Computed values

Within r2SCANh, strontium orthotellurate [No. 14] is found to have an E_form of -2.55 eV per atom.